DFT results

Formula	System	Theory	Remark	log10 of the relative uptake rate on Ru(0001) versus SiOCH at 250 °C	log10 of the relative uptake rate on Ru(0001) versus SiOCH at 350 °C
bare Ru(0001) versus methylated amorphous SiO2 (a model of SiOCH), with 2.8 Si-CH3 and 1.4 OH per nm²	initial uptake of bis(ethylcyclopentadienyl)ruthenium after the inhibitor pentanenitrile (100 Pa; a full layer wherever it stays), precursor at 10 Pa	transition-state theory on r²SCAN+rVV10 (no better than guessing on published processes)	this method missed its lab check on sticking probabilities; first steps on ideal surfaces, not a film's selectivity; one patch of a glass that a learned potential made; the slab may have a lower form; this approach missed its lab check on selectivity; uptake on Ru(0001) is rough; uptake on SiOCH may be too high	15.3	12.0